Calculated properties

Task: estimate the r2SCAN with HSE06 band edges result for the V_B defect in okayamalite (Ca₂SiB₂O₇) (remark: further charges may be stable).
Answer: unpaired electron number in the q = +2 state 1, unpaired electron number in the q = +1 state 2, unpaired electron number in the q = 0 state 1, unpaired electron number in the q = -1 state 0.00, unpaired electron number in the q = -2 state 1 and unpaired electron number in the q = -3 state 0.00

Task: estimate the r2SCAN+rVV10 with HSE06 band edges result for Cr on Mg's site in MgCd2Se2S (space group Cmc21).
Answer: unpaired electron number in the q = +2 state 2, unpaired electron number in the q = +1 state 3, unpaired electron number in the q = 0 state 4 and unpaired electron number in the q = -1 state 5

Q: What does r2SCAN+rVV10 with HSE06 band edges give for Zr on La's site in BaLaAgSe2S (space group Cmcm) (remark: further charges may be stable)?
A: The unpaired electron number in the q = +1 state is 0.00 and the unpaired electron number in the q = 0 state is 1.

Task: estimate the r2SCAN with HSE06 band edges result for the P_S defect in K1 Na1 S1 (space group Pnma).
Answer: unpaired electron number in the q = +3 state 0.00, unpaired electron number in the q = +1 state 2, unpaired electron number in the q = 0 state 1 and unpaired electron number in the q = -1 state 0.00

Task: estimate the r2SCAN with HSE06 band edges result for the Al_La defect in Al2 La4 O9 (space group P2₁/c) (on the 4e position, fractional coordinates 0.47, 0.58, 0.19) (remark: further charges may be stable).
Answer: unpaired electron number in the q = 0 state 0.00, unpaired electron number in the q = -1 state 1 and unpaired electron number in the q = -2 state 0.00

Q: What does r2SCAN with HSE06 band edges give for the Mg_In defect in Ge2 In2 O7 (space group Fd3̄m) (remark: further charges may be stable)?
A: The unpaired electron number in the q = 0 state is 1 and the unpaired electron number in the q = -1 state is 0.00.

Q: What does r2SCAN with HSE06 band edges give for the V_O defect in Bi2 Mg1 O5 (space group Pbca) (8c (0.03, 0.68, 0.69)) (remark: further charges may be stable)?
A: The unpaired electron number in the q = +2 state is 0.00, the unpaired electron number in the q = +1 state is 1 and the unpaired electron number in the q = 0 state is 0.00.

Task: estimate the r2SCAN with HSE06 band edges result for the Cl_O defect in Li1 O8 Ta3 (space group C2/c) (8f (0.15, 0.05, 0.06)).
Answer: unpaired electron number in the q = +1 state 0.00, unpaired electron number in the q = 0 state 1 and unpaired electron number in the q = -1 state 0.00